Calculated properties

With r2SCAN+U, we obtain for NaFeTiO4 (Pmc21) a net moment of 0.0 μB/atom.

With r²SCAN, we obtain for ZrCo2Al5 (I4/mmm) (remark: the magnetic order is undecided) a net moment of 0.1 μB/atom.

With HSE06, we obtain for BeSiAs2 (P-4m2) a net moment of 0.0 μB/atom.

Calculations on GdSiBO5 (P21/c) with r²SCAN (remark: the magnetic order is undecided) yield a net moment of 0.0 μB/atom.

With r2SCAN+rVV10, we obtain for HgV2O6 (P-1) a net moment of 0.0 μB/atom.

Calculations on Rb2Hg2PdI8 (C2/m) with r2SCAN+rVV10 yield a net moment of 0.0 μB/atom.

Calculations on Sr2Si5N8 (Cc) with r2SCAN+rVV10 yield a net moment of 0.0 μB/atom.

Calculations on Hf2Ta5Fe6 (R-3m) with r²SCAN yield a net moment of 0.0 μB/atom.

Calculations on Sn5TaO8 (P-4b2) with r²SCAN yield a net moment of 0.0 μB/atom.

Calculations on Pt5Ag (Pmmn) with r²SCAN (remark: the magnetic order is undecided) yield a net moment of 0.1 μB/atom.

With r²SCAN, we obtain for Ti4Al2Te (P4/nmm) a net moment of 0.0 μB/atom.

With r²SCAN, we obtain for Nb7SeS (C2/m) a net moment of 0.0 μB/atom.

With r2SCAN+rVV10, we obtain for Tl3BiO3 (P-1) a net moment of 0.0 μB/atom.

Calculations on MgTi2N (P-3m1) with r²SCAN yield a net moment of 0.0 μB/atom.

Calculations on W9TlAs2 (P4/mmm) with r²SCAN yield a net moment of 0.0 μB/atom.

With r²SCAN, we obtain for Cu6Ge (R-3m) a net moment of 0.0 μB/atom.